Calculated properties

1. bare TiN(111), ending in Ti: PBEsol on r²SCAN+rVV10 geometries electron work function 4.68 eV
2. Si, substitutional yttrium atom (Y_Si), off-centre Y configuration with q = -1, phonon–electron scattering omitted: HSE06 (partly with r²SCAN force constants) + T-matrix and Boltzmann transport (remark: the same calculation in r2SCAN missed its lab check on dopants that give free carriers; from a small supercell, whose images affect the defect strongly; rough, as an atom is too loosely held to be harmonic) defect density required to reduce the lattice thermal conductivity by 10% at 300 K 1.3e+18 cm⁻³, defect density required to reduce the lattice thermal conductivity by 50% at 300 K 2.2e+19 cm⁻³
3. gaseous NiHBr⁺, doublet, rearranged, cation of: bromohydridonickel: ωB97X-D3(BJ) nickel–hydrogen distance 2.965 Å, nickel–bromine distance 2.400 Å, bromine–nickel–hydrogen angle 28 degrees
4. Al replacing Ni at the (110) twin boundary in NiSi with the MnP structure, lowest-energy site, one solute atom per 0.68 nm²: r²SCAN closest Al-Si separation at the solute atom 2.46 Å, closest Al-Ni separation at the solute atom 2.53 Å, QTAIM charge of the Al solute 2.08 e, Voronoi volume V_V of solute Al 13.0 Å^3